Computed values

[rev-vdW-DF2] rhombohedral calcium hexafluoroplumbate (R3̄): electron band mass = 0.63 m₀
[HSE06] hexagonal YNi₃B₂ (P6/mmm): calculated band gap = 0.00 eV
[RPA@r2SCAN] rhombohedral BiTlF₆ (R3̄): E_f = -2.10 eV/atom
[PBEsol] orthorhombic Ba₃Sr₅Mg (Imm2), -0.75% biaxial strain in the (010) plane: DOS near E_F (about ±0.2 eV) = 1.095 states/eV per atom, strain energy = 0.316 meV atom⁻¹, mean in-plane stress σ_∥ (positive = tensile) = -0.121 GPa
[r2SCAN+D3(BJ)] trigonal HfTaSnTe₆ (P3m1), +3% uniaxial strain along [11-20]: DOS near E_F (about ±0.2 eV) = 0.425 states/eV per atom, strain energy = 5.586 meV atom⁻¹, tension-positive uniaxial stress = 1.962 GPa
[HSE06+D3(BJ)] monoclinic C₁₀H₆O₆ (C2/c), at 4.5 GPa: electron band mass = 2.13 m₀
[r²SCAN] Ru3Pt (Imm2): volume = 13.9 Å3/atom
[MACE-MPA-0 (machine-learned potential)] NaMoIn2F6 (Fm-3m): min. optical phonon freq. at Γ (imag. as negative) = -53.22 1/cm
[GLLB-SC] tetragonal LiAgB₂S₄ (I4̄), +1.12% shear strain between [110] and [001]: calculated minimum direct band gap = 4.003 eV
[r²SCAN] monoclinic Ti₅In₂ (C2/m), -3% uniaxial strain along [001], other dimensions held: nearest-neighbor distance averaged over all atoms = 2.804 Å, minimum first-shell coordination distance d_min of Ti = 2.781 Å, longest Ti–X distance (X = first-shell neighbor) = 3.214 Å
[HSE06+D3] C10H3Br2Cl2IN2 (P1): calculated minimum direct band gap = 4.236 eV
[B1WC] hexagonal InAl₃Se₄ (P6₃mc): strong-absorption edge at α = 10 × 10⁴ cm⁻¹ = 3.260 eV, reflectance at 589 nm = 21.88 %, 589 nm refractive index = 2.758, extinction coefficient k at 589 nm = 0.000, 193 nm refractive index = 2.246, extinction coefficient k at 193 nm = 2.345
[CHGNet 0.3.0 (machine-learned potential)] monoclinic Ti₃Si₅Ge (C2), -1.5% uniaxial strain along [100]: strain energy = 0.687 meV atom⁻¹, tension-positive uniaxial stress = -0.969 GPa
[SG4] KLiZn3O4 (Cm): hole effective mass (harmonic mean over directions) = 1.013 m₀
[PET-OMat-S (machine-learned potential)] YAuZn2Ge (I4mm): min. optical phonon freq. at Γ (imag. as negative) = 61.72 1/cm
[r²SCAN] Bi2RuFeO6 (P4/mmm), at 20 GPa: net magnetic moment μ = 0.60 μB/atom